Calculated properties

[DFT (PBE)] SnGe3S4 (Cmmm): density = 4.555 g cm⁻³, avg. NN distance rNN = 2.732 Å, lattice parameter a = 7.845 Å, cell parameter along the b axis = 11.06 Å, c = 3.905 Å, mean S-site bond distance (CN = 6) = 2.768 Å
[DFT (PBEsol)] cubic perovskite BaZrO3, at 1.5 GPa: density = 6.347 g cm⁻³, avg. NN distance rNN = 2.256 Å, mean Ba-site bond distance (CN = 5) = 2.946 Å; vs observed: BaZrO3 (Pm-3m) at ambient pressure: density = 6.26 g/cm³ (pycnometry)
[PBE+D3(BJ)] tetragonal SrO (P4/nmm, #129): density = 5.131 g cm⁻³, avg. NN distance rNN = 2.447 Å, lattice parameter a = 4.431 Å, c = 3.417 Å, mean Sr-site bond distance (CN = 4) = 2.447 Å; vs observed: SrO (cubic, Fm-3m): density = 5.1 g/cm³ (298 K)
[DFT (PBEsol)] monoclinic GaAlS3 (Cm, #8): density = 3.413 g cm⁻³, avg. NN distance rNN = 2.293 Å, lattice parameter a = 15.29 Å, cell parameter along the b axis = 3.611 Å, c = 6.975 Å, angle β between the conventional lattice vectors a and c = 103.0 degrees
[DFT (PBE)] rhombohedral Ta4WC5 (R-3m, #166): density = 14.54 g cm⁻³, avg. NN distance rNN = 2.221 Å, lattice parameter a = 3.150 Å, c = 38.58 Å, mean Ta-site bond distance (CN = 6) = 2.234 Å
[DFT (PBE)] tetragonal FeCoPd2 (I-4m2, #119): density = 10.03 g cm⁻³, avg. NN distance rNN = 2.673 Å, lattice parameter a = 3.796 Å, c = 7.531 Å, mean Pd-site bond distance (CN = 12) = 2.677 Å
[PBE+D3(BJ)] trigonal SnSSe (P3m1, #156): density = 5.317 g cm⁻³, avg. NN distance rNN = 2.646 Å, lattice parameter a = 3.749 Å, c = 23.58 Å, mean Sn-site bond distance (CN = 6) = 2.654 Å
[DFT (PBE)] CuBiO3 (R-3c): density = 7.772 g cm⁻³, avg. NN distance rNN = 1.968 Å, lattice parameter a = 5.583 Å, c = 15.22 Å, mean Cu-site bond distance (CN = 3) = 1.901 Å
[DFT (PBE)] tetragonal YInN2 (I4/mmm, #139): density = 6.877 g cm⁻³, avg. NN distance rNN = 2.357 Å, lattice parameter a = 4.849 Å, c = 19.04 Å
[DFT-LDA] cubic PtTe2 (Fd-3m, #227): density = 9.023 g cm⁻³, avg. NN distance rNN = 2.657 Å, lattice parameter a = 10.99 Å, mean Pt-site bond distance (CN = 6) = 2.657 Å; vs observed: PtTe2 (CdI2 type, P-3m1): density = 9.8 g/cm³ (single crystal, slightly Pt-deficient, trace S, hydrostatic weighing)
[DFT (PBEsol)] monoclinic CsSrBr3 (Cm, #8): density = 3.688 g cm⁻³, avg. NN distance rNN = 3.121 Å, lattice parameter a = 8.372 Å, cell parameter along the b axis = 8.347 Å, c = 5.932 Å, angle β between the conventional lattice vectors a and c = 90.84 degrees
[PBE+D3(BJ)] rhombohedral ZrSSe (R3m, #160): density = 4.915 g cm⁻³, avg. NN distance rNN = 2.610 Å, lattice parameter a = 3.590 Å, mean Zr-site bond distance (CN = 6) = 2.636 Å
[r2SCAN meta-GGA] tetragonal LaPbAlNbO6 (P42/mmc, #131): density = 7.680 g cm⁻³, avg. NN distance rNN = 2.093 Å, lattice parameter a = 5.517 Å, c = 7.984 Å
[DFT (PBE)] Cu2InSb (Pmma): density = 7.761 g cm⁻³, avg. NN distance rNN = 2.638 Å, lattice parameter a = 5.099 Å, cell parameter along the b axis = 4.153 Å, c = 7.350 Å, mean Cu-site bond distance (CN = 8) = 2.691 Å
[DFT (PBEsol)] rhombohedral Ta3Ru8Al (R3m, #160): density = 12.71 g cm⁻³, avg. NN distance rNN = 2.640 Å, lattice parameter a = 5.037 Å, c = 24.58 Å, mean Ta-site bond distance (CN = 16) = 2.984 Å
[DFT (PBEsol)] orthorhombic MnAu3 (Cmmm, #65) (remark: not the ground state): density = 16.28 g cm⁻³, avg. NN distance rNN = 2.824 Å, lattice parameter a = 5.656 Å, cell parameter along the b axis = 7.656 Å, c = 3.042 Å, mean Au-site bond distance (CN = 12) = 2.861 Å